## ordered Mg<sub>0.5</sub>Hg<sub>0.5</sub>Se [P-4m2], (001) in-plane biaxial strain of +1.2%
DFT (PBEsol) results
remark: without LO-TO splitting
highest phonon wavenumber at q = 0 (without LO–TO splitting): 277 1/cm